Task: estimate the DFT-r2SCAN result for MnPd2Pt (space group P4/mmm).
Answer: volume 14.9 Å³ per atom

Task: estimate the DFT-PBEsol result for barium monotelluride (space group #221) (-1% equibiaxial strain in (001)) (remark: doubtful).
Answer: static dielectric constant 27.9

Q: What does HSE06+BSE give for lithium hexafluorotitanate (space group #162) (+2.25% shear, axes [0001] and [1-100])?
A: The binding energy of the lowest direct exciton is 3.303 eV, the energy of the lowest bright exciton is 4.794 eV and the refractive index at 589 nm with excitons is 1.666.

Task: estimate the DFT-r2SCAN result for LuCoBN (space group P4/nmm).
Answer: formation energy -1.18 eV per atom

Task: estimate the DFT-PBEsol result for LaRb3Br6 (space group #12).
Answer: volume 41.7 Å³ per atom

Q: What does DFT (LDA) give for BiRhYLi (space group #216)?
A: The computed smallest direct gap is 0.518 eV.

Q: What does DFT (LDA) give for HfTe (space group #187)?
A: The volume is 22.1 Å³ per atom.

Q: What does TPSS give for In3Ga2Al2P7 (space group I-4m2) (on the lattice of In3Ga2Al2As7)?
A: The computed smallest direct gap is 0.840 eV.

Task: estimate the DFT-PBEsol result for AlGa3N4 (space group #38) (uniaxial strain ε = +1.5% along [001]).
Answer: volume 11.2 Å³ per atom

Task: estimate the DFT-HSE06 result for SrGeNb2O8 (space group #12).
Answer: computed band gap 5.52 eV

Task: estimate the PET-OMat-S (machine-learned potential) result for In6PSb5 (space group #21) (external pressure of 0.5 GPa).
Answer: lowest optical phonon at the zone centre (negative if imaginary) 35.33 cm⁻¹

Task: estimate the DFT-HSE06 result for yttrium vanadate (space group #13) (constrained to the InVO4 lattice).
Answer: computed band gap 3.63 eV
Experiment gives unstrained YVO4 (I41/amd) a band gap of 3.5 eV.